{"compound": "AtCl2Li3", "space_group": "Imm2", "system": "(001) biaxial strain, ε = -1.2%", "method": "DFT-r2SCAN", "energy relative to the unstrained cell [meV/atom]": 0.358, "mean in-plane stress, positive in tension [GPa]": -0.202}
{"compound": "CaMg2N2", "space_group": "P-3m1", "system": "-2.25% uniaxial strain along [0001]", "method": "DFT-PBEsol", "energy relative to the unstrained cell [meV/atom]": 3.254, "uniaxial stress, positive in tension [GPa]": -3.515}
{"compound": "GaInTe2", "space_group": "P3m1", "system": "(0001) biaxial strain, ε = -1.2%", "method": "r2SCAN+D3(BJ)", "energy relative to the unstrained cell [meV/atom]": 2.396, "mean in-plane stress, positive in tension [GPa]": -0.986}
{"compound": "Te4TiZr", "space_group": "P2/m", "system": "strained +1.8% in shear between [010] and [100]", "method": "rVV10", "energy relative to the unstrained cell [meV/atom]": 0.479, "shear stress [GPa]": 0.287}
{"compound": "pyrite-type magnesium peroxide", "system": "-3% equibiaxial strain in (001), other strain components zero", "method": "PET-OMat-S (machine-learned potential)", "energy relative to the unstrained cell [meV/atom]": 16.50, "mean in-plane stress, positive in tension [GPa]": -10.05}
{"compound": "Mg3O4Zn", "space_group": "R-3m", "system": "uniaxial strain ∥ [0001]: -1.5%, transverse dimensions constant", "method": "DFT-PBEsol", "energy relative to the unstrained cell [meV/atom]": 2.568, "uniaxial stress, positive in tension [GPa]": -5.113}
{"compound": "Br5CsMgRb2", "space_group": "Immm", "system": "(100) biaxial strain, ε = +0.75%", "method": "DFT (LDA)", "energy relative to the unstrained cell [meV/atom]": 0.569, "mean in-plane stress, positive in tension [GPa]": 0.345}
{"compound": "Ag2C3CuN3S3", "space_group": "Cm", "system": "(001) biaxial strain, ε = +1.2%", "method": "DFT (LDA)", "energy relative to the unstrained cell [meV/atom]": 0.938, "mean in-plane stress, positive in tension [GPa]": 0.656}
{"compound": "CdHg3O4", "space_group": "Pm", "system": "+2% equibiaxial strain in (010), other strain components zero", "method": "DFT (LDA)", "energy relative to the unstrained cell [meV/atom]": 7.775, "mean in-plane stress, positive in tension [GPa]": 3.885}
{"compound": "RbKZnSn", "space_group": "P21/m", "system": "+3.6% biaxial strain in the (001) plane", "method": "r2SCAN+D3(BJ)-ATM", "energy relative to the unstrained cell [meV/atom]": 4.094, "mean in-plane stress, positive in tension [GPa]": 0.489}
{"compound": "O6Ru2Sr", "space_group": "P-31m", "system": "(10-10) biaxial strain, ε = +1.6%", "method": "DFT-HSE06", "energy relative to the unstrained cell [meV/atom]": 1.203, "mean in-plane stress, positive in tension [GPa]": 1.764}
{"compound": "GaLiPtZr", "space_group": "F-43m", "system": "(001) biaxial strain, ε = +3%", "method": "SCAN+rVV10", "energy relative to the unstrained cell [meV/atom]": 16.56, "mean in-plane stress, positive in tension [GPa]": 5.945}